Simulation summary

RPBE//rev-vdW-DF2 run on dissociation of adsorbed MoBr3 into MoBr2* and Br* on Si-terminated Mo3Si(110) finished: activation energy from the adsorbed reactant = 0.12 eV
rev-vdW-DF2 run on dissociation of adsorbed HCN into CN* and H* on Al-terminated RuAl(100) (remark: this method missed its lab check; the saddle has no imaginary mode on a rigid slab) finished: activation energy from the adsorbed reactant = 1.05 eV, saddle-point energy with respect to the gaseous reactant = -0.49 eV
r2SCAN+rVV10//rev-vdW-DF2 run on the reaction MoO3* → MoO2* + O* on Mo(111) (remark: the same calculation in rev-vdW-DF2 missed its lab check) finished: activation energy from the adsorbed reactant = 0.75 eV, saddle-point energy with respect to the gaseous reactant = -7.61 eV
r2SCAN+rVV10//rev-vdW-DF2 run on dissociation of adsorbed CH3NH2 into CH2NH2* and H* on Al-terminated Al3Ti(110) (remark: the same calculation in rev-vdW-DF2 missed its lab check) finished: activation energy from the adsorbed reactant = 1.74 eV, saddle-point energy with respect to the gaseous reactant = 0.59 eV
r2SCAN+rVV10//rev-vdW-DF2 run on CH3C(C)OH(a) → CH3C(C)O(a) + H(a) on the Ir(111) facet (remark: the same calculation in rev-vdW-DF2 missed its lab check) finished: activation energy from the adsorbed reactant = 0.49 eV
rev-vdW-DF2 run on the reaction SiH3SiH* → SiH3* + SiH* on Ni/Si-terminated NiSi(111) (remark: this method missed its lab check; the surface itself rearranges) finished: activation energy from the adsorbed reactant = 0.27 eV
r2SCAN+rVV10//rev-vdW-DF2 run on the reaction SiClF2* → SiClF* + F* on Si-terminated IrSi(011) (axes b < a < c) (remark: the same calculation in rev-vdW-DF2 missed its lab check) finished: activation energy from the adsorbed reactant = 0.28 eV
RPBE//rev-vdW-DF2 run on the reaction Ta(CO)3* → Ta(CO)2* + CO* on Si-terminated TaSi2(10-12) finished: activation energy from the adsorbed reactant = 0.47 eV
optB88-vdW//rev-vdW-DF2 run on the reaction CH2C* → CHC* + H* on Si-terminated ZrSi2(021) (axes c < a < b) (remark: the same calculation in rev-vdW-DF2 missed its lab check) finished: activation energy from the adsorbed reactant = 1.01 eV
optB88-vdW//rev-vdW-DF2 run on the reaction CH3CH(CH3)NCH* → CH3C(CH3)NCH* + H* on Si-terminated CoSi2(111) (remark: the same calculation in rev-vdW-DF2 missed its lab check) finished: activation energy from the adsorbed reactant = 1.09 eV
RPBE//rev-vdW-DF2 run on the reaction SiBr2CH3* → SiBrCH3* + Br* on Si-terminated tetragonal MoSi2(112) finished: activation energy from the adsorbed reactant = 0.54 eV
RPBE//rev-vdW-DF2 run on reaction W(N(CH3)2)* → W(CH3NCH2)* + H* on W(110) finished: activation energy from the adsorbed reactant = 0.61 eV
optB88-vdW//rev-vdW-DF2 run on the reaction Al(CH3CH(CH2)CH3)2(Me-amd)* → Al(CH3CH(CH2)CH3)(Me-amd)* + CH3CH(CH2)CH3* on Al/Ir-terminated IrAl(110), Me-amd: N,N'-dimethylacetamidinate (remark: the same calculation in rev-vdW-DF2 missed its lab check) finished: activation energy from the adsorbed reactant = 0.23 eV, saddle-point energy with respect to the gaseous reactant = -2.16 eV
optB88-vdW//rev-vdW-DF2 run on surface reaction CH3NH2* → CH3NH* + H* on the Si-terminated PtSi(011) surface (axes b < a < c) (remark: the same calculation in rev-vdW-DF2 missed its lab check) finished: activation energy from the adsorbed reactant = 0.92 eV, saddle-point energy with respect to the gaseous reactant = -0.57 eV
RPBE//rev-vdW-DF2 run on Al(C2H5)Br* → Al(C2H5)* + Br* step on the Al-terminated γ-TiAl(110) slab finished: activation energy from the adsorbed reactant = 0.09 eV
r2SCAN+rVV10//rev-vdW-DF2 run on CH3C* → CH2C* + H* on the Si/Ti-terminated C54-TiSi2(131) surface (lattice parameters a < b < c) (remark: the same calculation in rev-vdW-DF2 missed its lab check) finished: activation energy from the adsorbed reactant = 0.55 eV